Simulation summary

r²SCAN predicts that a NiCoMn2(100) slab (I-4m2) (d_slab = 3.5 Å) has a DOS within ~0.2 eV of EF of 0.419 states/eV per atom, a spin polarization P close to the Fermi level of -38.06 % and a largest local spin magnetic moment μ_spin of 4.121 μB.
HSE gives a Sn2AuPtSr(100) slab (P4/nmm) (d_slab = 4.7 Å) a DOS within ~0.2 eV of EF of 0.415 states/eV per atom.
HSE gives the (100) surface of Sc2Ti2Ge2N (I4/mmm) (10.0 Å film) a DOS within ~0.2 eV of EF of 0.574 states/eV per atom.
BEEF-vdW gives a CuPtNb(11-20) slab (P-6m2) (d_slab = 4.3 Å) a DOS within ~0.2 eV of EF of 1.060 states/eV per atom.